## Mo(CH3)Cl2 adsorbed on Mo(110)
rev-vdW-DF2 results
remark: some starts fell apart, so it may be short-lived
shortest bond between an Mo atom of the adsorbate and an Mo atom of the surface: 2.40 Å
minimum bond length from adsorbed-species carbon to surface molybdenum: 2.32 Å
minimum bond length from adsorbed-species hydrogen to surface molybdenum: 2.09 Å
minimum bond length from adsorbed-species chlorine to surface molybdenum: 2.58 Å
intramolecular Mo–C bond length of the adsorbed species: 2.65 Å
r_max(C–H), adsorbate-internal bonds: 1.14 Å